{"compound": "RePd", "space_group": "P4/mmm", "method": "r²SCAN", "ρ [g/cm3]": 16.68, "decomposition energy (negative if stable) [meV/atom]": 299, "cohesive energy of the solid [eV/atom]": 5.56, "DOS(EF) [per eV per atom]": 1.05}
{"compound": "Ca2AuN", "space_group": "Cmcm", "method": "r²SCAN", "ρ [g/cm3]": 6.16, "decomposition energy (negative if stable) [meV/atom]": -39, "cohesive energy of the solid [eV/atom]": 4.02, "DOS(EF) [per eV per atom]": 0.07}
{"compound": "BiZrO4", "space_group": "P-1", "method": "r²SCAN", "ρ [g/cm3]": 7.59, "decomposition energy (negative if stable) [meV/atom]": 43, "cohesive energy of the solid [eV/atom]": 5.58}
{"compound": "AgHg2AlS4", "space_group": "I-4", "method": "r²SCAN+rVV10", "ρ [g/cm3]": 5.95, "decomposition energy (negative if stable) [meV/atom]": 32, "cohesive energy of the solid [eV/atom]": 3.13}
{"compound": "Cs2Mg3SnP4", "space_group": "Ibam", "method": "r²SCAN", "ρ [g/cm3]": 3.40, "decomposition energy (negative if stable) [meV/atom]": -25, "cohesive energy of the solid [eV/atom]": 3.04}
{"compound": "Hf2HgN", "space_group": "P63/mmc", "method": "r²SCAN", "ρ [g/cm3]": 14.37, "decomposition energy (negative if stable) [meV/atom]": -21, "cohesive energy of the solid [eV/atom]": 5.63, "DOS(EF) [per eV per atom]": 0.30}
{"compound": "LaZrIr", "space_group": "P4/nmm", "method": "r²SCAN+D4", "ρ [g/cm3]": 9.49, "decomposition energy (negative if stable) [meV/atom]": -28, "DOS(EF) [per eV per atom]": 1.09}
{"compound": "Y8C3O", "space_group": "R-3m", "method": "optB86b-vdW", "ρ [g/cm3]": 4.88, "decomposition energy (negative if stable) [meV/atom]": 15, "DOS(EF) [per eV per atom]": 0.80}
{"compound": "ScVO3", "space_group": "Ibca", "method": "r²SCAN+U", "ρ [g/cm3]": 4.29, "decomposition energy (negative if stable) [meV/atom]": 11}
{"compound": "Fe4Ni3", "space_group": "P-1", "method": "r²SCAN", "ρ [g/cm3]": 8.39, "decomposition energy (negative if stable) [meV/atom]": 29, "cohesive energy of the solid [eV/atom]": 4.72, "DOS(EF) [per eV per atom]": 0.69}
{"compound": "Pt4B3", "space_group": "C2/c", "method": "r²SCAN", "ρ [g/cm3]": 15.31, "decomposition energy (negative if stable) [meV/atom]": 63, "cohesive energy of the solid [eV/atom]": 6.06, "DOS(EF) [per eV per atom]": 0.25}
{"compound": "kagome-staircase nickel orthovanadate", "method": "r²SCAN+U+rVV10", "ρ [g/cm3]": 4.90, "decomposition energy (negative if stable) [meV/atom]": -27, "measured": "density = 4.86 g/cm³ (powder, X-ray density, X-ray and neutron diffraction)"}
{"compound": "Sc3Te2Se", "space_group": "C2/m", "method": "r²SCAN", "ρ [g/cm3]": 5.46, "decomposition energy (negative if stable) [meV/atom]": 63, "cohesive energy of the solid [eV/atom]": 4.64, "DOS(EF) [per eV per atom]": 0.40}
{"compound": "HfW7", "space_group": "Im-3m", "method": "r²SCAN", "ρ [g/cm3]": 18.64, "decomposition energy (negative if stable) [meV/atom]": 80, "cohesive energy of the solid [eV/atom]": 7.75, "DOS(EF) [per eV per atom]": 0.33}
{"compound": "Tm5Zn2Te2", "space_group": "Cmce", "method": "r²SCAN+rVV10", "ρ [g/cm3]": 9.07, "decomposition energy (negative if stable) [meV/atom]": 2, "DOS(EF) [per eV per atom]": 0.63}
{"compound": "CaPdIn4", "space_group": "Cmcm", "method": "r²SCAN", "ρ [g/cm3]": 7.11, "decomposition energy (negative if stable) [meV/atom]": 10, "cohesive energy of the solid [eV/atom]": 3.16, "DOS(EF) [per eV per atom]": 0.32}
{"compound": "Sc3Te2S2", "space_group": "C2/m", "method": "r²SCAN", "ρ [g/cm3]": 4.51, "decomposition energy (negative if stable) [meV/atom]": 50, "DOS(EF) [per eV per atom]": 0.30}
{"compound": "Bi2O2(C4O4)", "space_group": "C2/m", "method": "rev-vdW-DF2", "ρ [g/cm3]": 5.96, "decomposition energy (negative if stable) [meV/atom]": 290}
{"compound": "TaOsTe4", "space_group": "Pmn21", "method": "r²SCAN+rVV10", "ρ [g/cm3]": 9.34, "decomposition energy (negative if stable) [meV/atom]": 7, "cohesive energy of the solid [eV/atom]": 4.78, "DOS(EF) [per eV per atom]": 0.36}
{"compound": "A15 Nb3Au", "method": "r²SCAN", "ρ [g/cm3]": 11.12, "decomposition energy (negative if stable) [meV/atom]": 5, "cohesive energy of the solid [eV/atom]": 5.81, "DOS(EF) [per eV per atom]": 1.39}
{"compound": "Tb3AuO6", "space_group": "P-1", "method": "r²SCANh", "ρ [g/cm3]": 9.38, "decomposition energy (negative if stable) [meV/atom]": -19}
{"compound": "scheelite-type sodium rhenate(VII)", "method": "r²SCAN", "ρ [g/cm3]": 5.49, "decomposition energy (negative if stable) [meV/atom]": -191, "cohesive energy of the solid [eV/atom]": 5.31, "measured": "density = 5.39 g/cm³ (298 K)"}
{"compound": "RbLa3Te4", "space_group": "P63/mmc", "method": "r²SCAN+rVV10", "ρ [g/cm3]": 5.70, "decomposition energy (negative if stable) [meV/atom]": 9, "cohesive energy of the solid [eV/atom]": 4.73, "DOS(EF) [per eV per atom]": 0.45}
{"compound": "InSb3S6", "space_group": "P21/m", "method": "r²SCAN+rVV10", "ρ [g/cm3]": 4.56, "decomposition energy (negative if stable) [meV/atom]": 21, "cohesive energy of the solid [eV/atom]": 3.37}
{"compound": "SbAs3Te6", "space_group": "P21/m", "method": "r²SCAN+D4", "ρ [g/cm3]": 5.84, "decomposition energy (negative if stable) [meV/atom]": 29}
{"compound": "Cu2HgSiSe3S", "space_group": "Cm", "method": "r²SCAN+rVV10", "ρ [g/cm3]": 6.08, "decomposition energy (negative if stable) [meV/atom]": 11, "cohesive energy of the solid [eV/atom]": 3.50}
{"compound": "Sc3AsSe2", "space_group": "P-3m1", "method": "r²SCAN", "ρ [g/cm3]": 4.98, "decomposition energy (negative if stable) [meV/atom]": 19, "cohesive energy of the solid [eV/atom]": 5.11, "DOS(EF) [per eV per atom]": 0.51}
{"compound": "Ag2MgGeTe4", "space_group": "I-42m", "method": "r²SCAN", "ρ [g/cm3]": 5.34, "decomposition energy (negative if stable) [meV/atom]": 15, "cohesive energy of the solid [eV/atom]": 2.87}
{"compound": "Ni4AlGe3", "space_group": "R3", "method": "r²SCAN", "ρ [g/cm3]": 8.02, "decomposition energy (negative if stable) [meV/atom]": 118, "cohesive energy of the solid [eV/atom]": 4.48, "DOS(EF) [per eV per atom]": 0.41}
{"compound": "La2Y2As3S", "space_group": "Cmmm", "method": "r²SCAN", "ρ [g/cm3]": 5.58, "decomposition energy (negative if stable) [meV/atom]": 70, "cohesive energy of the solid [eV/atom]": 5.39, "DOS(EF) [per eV per atom]": 0.24}
{"compound": "Y(OH)S", "space_group": "P21/m", "method": "r²SCAN", "ρ [g/cm3]": 3.69, "decomposition energy (negative if stable) [meV/atom]": -15, "cohesive energy of the solid [eV/atom]": 5.34}
{"compound": "ZrCu4Si3", "space_group": "P4/mmm", "method": "r²SCAN", "ρ [g/cm3]": 6.34, "decomposition energy (negative if stable) [meV/atom]": 34, "cohesive energy of the solid [eV/atom]": 4.71, "DOS(EF) [per eV per atom]": 0.20}